Computed values

amorphous InGaZnO4, O atom (bonded to 2 Ga and 1 Zn; 3.20 Å from the defect) at interstitial H (charge -1; as a hydroxyl; nearest metals Ga at 2.2 Å, Zn at 2.4 Å, Ga at 2.4 Å, In at 2.9 Å and Ga at 3.0 Å) by HSE06 on r2SCAN geometries (remark: such values missed their lab check; a learned potential made the glass; metals trap two of the electrons, and in HSE06 such forms are almost never as stable as charge +1; includes a lasting rearrangement of the glass; the sign means little, as η is near 1) → C_Q (e²qQ/h) of ¹⁷O 4.22 MHz